Computed values

1. reaction RuO(OH)* + H* → RuO* + H2O* on Ru/Si-terminated CsCl-type RuSi(110): optB88-vdW//rev-vdW-DF2 (remark: the same calculation in rev-vdW-DF2 missed its lab check; the saddle is only one stage's, and another may be higher; the barrier may be too low, as DFT didn't follow the whole path; DFT didn't follow the whole path) reaction barrier referenced to the separately adsorbed reactants 1.14 eV
2. the reaction cyclo[C(CHCH2)CHCHCHCH]* + O* → cyclo[C(CHCH)CHCHCHCH]* + OH* on Rh(211): rev-vdW-DF2 (remark: this method missed its lab check) reaction barrier referenced to the separately adsorbed reactants 1.13 eV
3. Si* + MoO2Br2* → SiBr* + MoO2Br* on Si-terminated Mo3Si(110): rev-vdW-DF2 (remark: this method missed its lab check; the saddle has no imaginary mode on a rigid slab; the barrier may be too low, as DFT didn't follow the whole path) reaction barrier referenced to the separately adsorbed reactants 1.00 eV
4. reaction Mo((CH3)3CN)2(N(CH3)2)2* + O* → Mo((CH3)3CN)2(CH3NCH2)(N(CH3)2)* + OH* on Mo(110) precovered with 4.6 O per nm², 1.75 nm² cell: RPBE//rev-vdW-DF2 reaction barrier referenced to the separately adsorbed reactants 1.71 eV
5. reaction Cu(Cp)* + H* → Cu* + CpH* on Cu(111): RPBE//rev-vdW-DF2 (remark: only an estimate, as no saddle converged) reaction barrier referenced to the separately adsorbed reactants 1.87 eV
6. the reaction Ir(acac)2* + H* → Ir(acac)* + Hacac* on Ir(111), Hacac: acetylacetone (enol), acac: acetylacetonate: r2SCAN+rVV10//rev-vdW-DF2 (remark: the same calculation in rev-vdW-DF2 missed its lab check; the saddle is only one stage's, and another may be higher; the barrier may be too low, as DFT didn't follow the whole path; DFT didn't follow the whole path) reaction barrier referenced to the separately adsorbed reactants 1.10 eV
7. reaction Ru(cymene)(chd)* + O* → Ru(chd)* + cyclo[C(CH(CH3)2)CHCHC(CH3)(O)CHCH]* on Ru(10-15), chd: 1,3-cyclohexadiene, cymene: p-cymene: optB88-vdW//rev-vdW-DF2 (remark: the same calculation in rev-vdW-DF2 missed its lab check; the barrier may be far too high, as the path may not begin at the reactant's lowest pose) reaction barrier referenced to the separately adsorbed reactants 2.87 eV
8. surface reaction NH3(ads) + Br(ads) → NH2(ads) + HBr(ads) on Si-terminated hexagonal MoSi2(10-11): rev-vdW-DF2 (remark: this method missed its lab check; the surface itself rearranges) reaction barrier referenced to the separately adsorbed reactants 1.47 eV
9. conversion of adsorbed Al(C2H5)3Cl and adsorbed ScCl2 into adsorbed Al(C2H5)2Cl and adsorbed Sc(C2H5)Cl2 on Al/Sc-terminated Al3Sc(111): optB88-vdW//rev-vdW-DF2 (remark: the same calculation in rev-vdW-DF2 missed its lab check; the saddle is only one stage's, and another may be higher; DFT didn't follow the whole path) reaction barrier referenced to the separately adsorbed reactants 0.20 eV
10. the reaction Co(Cp)* + H* → Co* + CpH* on Al/Co-terminated CoAl(110): r2SCAN+rVV10//rev-vdW-DF2 (remark: the same calculation in rev-vdW-DF2 missed its lab check; the energy of spin polarization is rev-vdW-DF2's; may be too high, as its change with spin is borrowed; the saddle is only one stage's, and another may be higher; the barrier may be too low, as DFT didn't follow the whole path; DFT didn't follow the whole path; the slab's lower magnetic state isn't used) reaction barrier referenced to the separately adsorbed reactants 2.23 eV
11. reaction dmap* + N2H4* → Hdmap* + NH2NH* on Ni(111), Hdmap: 1-dimethylamino-2-propanol, dmap: 1-dimethylamino-2-propoxide: r2SCAN+rVV10//rev-vdW-DF2 (remark: the same calculation in rev-vdW-DF2 missed its lab check; the saddle is only one stage's, and another may be higher; DFT didn't follow the whole path) reaction barrier referenced to the separately adsorbed reactants 0.99 eV
12. elementary step CH3CHCH* + O* → CH3CHC* + OH* on Co(0001): r2SCAN+rVV10//rev-vdW-DF2 (remark: the same calculation in rev-vdW-DF2 missed its lab check) reaction barrier referenced to the separately adsorbed reactants 0.98 eV
13. reaction Rh(C2H4)2(Cp)* + H* → Rh(C2H4)2* + CpH* on Si-terminated MnP-type RhSi(011) (axes b < a < c): RPBE//rev-vdW-DF2 (remark: DFT didn't follow the whole path) reaction barrier referenced to the separately adsorbed reactants 1.27 eV
14. reaction of adsorbed SiH4 with adsorbed F to form adsorbed SiH3 and adsorbed HF on the Si-terminated (111) surface of TiSi2 in the C54 structure: RPBE//rev-vdW-DF2 (remark: a pose with a barely broken bond is lower; the barrier may be far too high, as the path may not begin at the reactant's lowest pose) reaction barrier referenced to the separately adsorbed reactants 1.86 eV
15. reaction SiCl* + H* → HCl* + Si* on Co/Si-terminated CoSi(100) precovered with 16.2 Si per nm², 1.17 nm² cell: r2SCAN+rVV10//rev-vdW-DF2 (remark: the same calculation in rev-vdW-DF2 missed its lab check on clean surfaces' barriers; the surface itself rearranges; the layer rearranges into a lower form than its reference; an adsorbed state may be short-lived; the barrier may be far too high, as the path may not begin at the reactant's lowest pose; the layer is metastable; the slab's lower magnetic state isn't used) reaction barrier referenced to the separately adsorbed reactants 2.89 eV
16. reaction between surface-bound Zn(C2H5) and H that leaves Zn and C2H6 adsorbed on the (110) plane of tungsten: rev-vdW-DF2 (remark: this method missed its lab check; a lower path, on which other bonds change too, may exist) reaction barrier referenced to the separately adsorbed reactants 1.48 eV
17. Mo(NH)Cl2* + H* → Mo(NH)Cl* + HCl* on the Mo/N-terminated β-Mo2N(001) surface: rev-vdW-DF2 (remark: this method missed its lab check; the saddle is only one stage's, and another may be higher; DFT didn't follow the whole path) reaction barrier referenced to the separately adsorbed reactants 2.42 eV
18. the reaction Al(CH3)2* + TaF5* → Al(CH3)2F* + TaF4* on Al-terminated Al3Ta(110): optB88-vdW//rev-vdW-DF2 (remark: the same calculation in rev-vdW-DF2 missed its lab check) reaction barrier referenced to the separately adsorbed reactants 0.06 eV
19. surface reaction Al(CH3)2BrCl* + TiBr3* → Ti(CH3)Br3* + Al(CH3)BrCl* on the Al-terminated γ-TiAl(110) surface: r2SCAN+rVV10//rev-vdW-DF2 (remark: the same calculation in rev-vdW-DF2 missed its lab check; the energy of spin polarization is rev-vdW-DF2's; only an estimate, as no saddle converged; the slab's lower magnetic state isn't used; further bonds break past the saddle) reaction barrier referenced to the separately adsorbed reactants 0.77 eV
20. conversion of adsorbed Al(C2H5)2 and adsorbed IrCl(CO)3 into adsorbed Al(C2H5)2Cl and adsorbed Ir(CO)3 on Al/Ir-terminated IrAl(110): optB88-vdW//rev-vdW-DF2 (remark: the same calculation in rev-vdW-DF2 missed its lab check; only an estimate, as no saddle converged; the top lies below the separated reactants or products) reaction barrier referenced to the separately adsorbed reactants -0.08 eV